Computed values

| formula | symmetry | case | theory | remark | Ta 4f XPS chemical shift vs. Ta on the Hf site (q = +1) [eV] |
|---|---|---|---|---|---|
| HfZrO4 | Pc | pair made of Hf-site Ga and Hf-site Ta, polar orthorhombic phase, Hf and Zr in alternate (001) planes, charge -2, atom: Ta with 7 O at 1.90 to 2.17 Å, part of the defect | PBEsol ΔSCF on r2SCAN geometries | such values missed their lab check, which had only other elements; the frozen core may make Ta's shifts 10 to 20% too large; less sure, as charge may have moved towards the hole | -1.52 |